First-principles data

## P solute at the Σ5(310)[001] STGB in fcc Ir, area per solute atom of 0.94 nm²
r2SCAN results
remark: this method missed its lab check
segregation energy from a substitutional site in bulk Ir (negative if bound) (most stable site): -2.36 eV